Computed values

Within r2SCAN ΔSCF, an O monovacancy paired with a Ba substitutional on Hf in baddeleyite-type HfO2 (charge 0, on the O site with 3 Hf at 2.04 to 2.14 Å, atom: Ba with 8 O at 2.38 to 3.24 Å, part of the defect) (remark: such values missed their lab check, which had only other elements) is found to have a Ba 3d XPS chemical shift vs. Ba on the Hf site (q = -2) of 1.88 eV, a Ba 3d initial-state CLS vs. Ba_Hf (q = -2) of 1.94 eV and a Ba 3d XPS shift due to final-state effects (referenced to barium substituting for hafnium in the -2 charge state) of -0.06 eV.